| formula | space group | method | result |
|---|---|---|---|
| Zr4Nb2Fe3Zn3 | C2/m | r²SCAN | mean Nb–neighbor distance (12 nearest neighbors) 2.907 Å; mean Zr–neighbor distance (12 nearest neighbors) 2.924 Å |
| ordered Ta0.75Nb0.25Ni3 | Immm | r²SCAN | mean Nb–neighbor distance (12 nearest neighbors) 2.574 Å |
| Zr3Ti2NbNi9 | Cm | r²SCAN | mean Nb–neighbor distance (12 nearest neighbors) 2.719 Å; mean Zr–neighbor distance (12 nearest neighbors) 2.744 Å |